Calculated properties

Q: What does HSE06 on r2SCAN geometries give for an O atom (bonded to 1 Ga and 2 Zn; 3.35 Å from the defect) at interstitial H (charge -1; as a hydroxyl; nearest metals Ga at 2.5 Å, Zn at 2.5 Å, In at 2.6 Å, In at 2.6 Å and Zn at 3.3 Å) in a-InGaZnO4 obtained at a quenching rate of 3 K ps⁻¹ (remark: such values missed their lab check; a learned potential made the glass; it may ionize in a larger cell; metals trap two of the electrons, and in HSE06 such forms are almost never as stable as charge +1)?
A: The C_Q(¹⁷O) is 3.31 MHz.